DFT results

AgScSn2S6 [C2/m] by DFT-PBEsol => magnetic moment per atom 0.00 μB per atom
PaCBr [P4/nmm] by r²SCAN+D4 => magnetic moment per atom 0.00 μB per atom
ilmenite-type NaBiO3 by DFT-HSE06 => magnetic moment per atom 0.00 μB per atom
SrThRu4 [P-3m1] by DFT-PBE => magnetic moment per atom 0.00 μB per atom
Tl2Ti2O7 [Fd-3m] by r²SCAN+rVV10 => magnetic moment per atom 0.00 μB per atom
CuNbO3 [C2/m] by DFT-r2SCAN => magnetic moment per atom 0.00 μB per atom
VTc [Pm-3m] by DFT-PBE => magnetic moment per atom 0.00 μB per atom
Th7Pt3 [P63mc] by r²SCAN+rVV10 => magnetic moment per atom 0.00 μB per atom
AcCo2Ge2 [I4/mmm] by DFT-r2SCAN => magnetic moment per atom 0.00 μB per atom
Ac2CoRu3B4 [C2] by DFT-r2SCAN => magnetic moment per atom 0.00 μB per atom
AcRhZn [Pnma] by DFT-r2SCAN => magnetic moment per atom 0.00 μB per atom
Sc2S3-type Lu2Se3 by r²SCAN+rVV10 => magnetic moment per atom 0.00 μB per atom
Ba2Sr(O2)3 [Immm] by r²SCAN+rVV10 => magnetic moment per atom 0.00 μB per atom
BaHo2BeO5 [P4/mbm] by DFT-r2SCAN (remark: 4f moments left out) => magnetic moment per atom 0.00 μB per atom
HfWAs4 [Cm] by r²SCAN+rVV10 => magnetic moment per atom 0.00 μB per atom
HfAs [P-6m2] by r²SCAN+rVV10 => magnetic moment per atom 0.38 μB per atom
Ba2MgH6 [P-3m1] by DFT-r2SCAN => magnetic moment per atom 0.00 μB per atom
PbHfO3 [Pbam] by DFT-PBEsol => magnetic moment per atom 0.00 μB per atom
NaTi2S4 [R3m] by vdW-DF-cx => magnetic moment per atom 0.00 μB per atom
Pt3In2 [R-3m] by DFT-r2SCAN => magnetic moment per atom 0.00 μB per atom
AlMoReO8 [Cm] by DFT-r2SCAN => magnetic moment per atom 0.00 μB per atom
LaPt2Al2 [I4/mmm] by DFT-r2SCAN => magnetic moment per atom 0.00 μB per atom
ThTc [Cmcm] by DFT-PBE => magnetic moment per atom 0.00 μB per atom
BaCI [P21/c] by rev-vdW-DF2 => magnetic moment per atom 0.00 μB per atom